When Rb3SbTe4 (I-43m) is calculated with DSH, the theoretical smallest direct gap is 2.021 eV.

When PbHfSe3 (Amm2) is calculated with SCAN0, the theoretical smallest direct gap is 2.679 eV and the median energy of the optical transitions is 4.942 eV.

When ordered Cs2Rb0.5K0.5Sb (P-6m2) is calculated with HSE06 hybrid DFT, the theoretical smallest direct gap is 0.841 eV.

We ran BEEF-vdW on ordered Hf0.75Ti0.25S2 (R-3m) and found that its theoretical smallest direct gap is 0.781 eV.

We ran r2SCAN+rVV10 on YbBr2 (P-3m1) (remark: 4f levels left out) and found that its theoretical smallest direct gap is 5.258 eV.

When Sn2H2Cl4 (P21/c) is calculated with r2SCAN+rVV10, the theoretical smallest direct gap is 3.675 eV.

When ordered Mo0.5W0.5S1.25Te0.75 (P3m1) is calculated with r2SCAN meta-GGA (remark: doubtful: the gap is so narrow that the bands may be crossed or inverted), the theoretical smallest direct gap is 0.662 eV.

We ran HSE06+D3(BJ) on C2F6Se (P21/m) (at the lattice parameters of C2F6S) and found that its theoretical smallest direct gap is 2.068 eV.

We ran r2SCAN meta-GGA on In2Sc2Ga3N7 (I4/mmm) and found that its theoretical smallest direct gap is 1.417 eV.

We ran r2SCAN meta-GGA on SnPb2STe2 (I4/mmm) (under an applied pressure of 4.5 GPa) and found that its theoretical smallest direct gap is 0.159 eV.

When high-temperature BaSiO3 (under an applied pressure of 1.5 GPa) is calculated with HSE06 hybrid DFT, the theoretical smallest direct gap is 6.553 eV.

We ran TASK on Rb2LiAuH6 (I4/mmm) (+1% uniaxial strain along [100]) and found that its theoretical smallest direct gap is 3.816 eV.

When C6H3Cl2NO2 (P21/m) (at 2 GPa) is calculated with DSH, the theoretical smallest direct gap is 4.625 eV.

We ran r2SCAN0 on InSeCl7 (P1) (under an applied pressure of 4 GPa) and found that its theoretical smallest direct gap is 5.002 eV.

When C7H4Cl2Se (P21/m) is calculated with HSE06+D3(BJ), the theoretical smallest direct gap is 1.867 eV.

When C5H3I2N (Fmm2) is calculated with PBEsol0, the theoretical smallest direct gap is 5.204 eV.